First-principles data

Q: What does r2SCAN+rVV10 give for Ga₂SiTe₅ in C2/m?
A: The V/N is 33 Å^3/atom.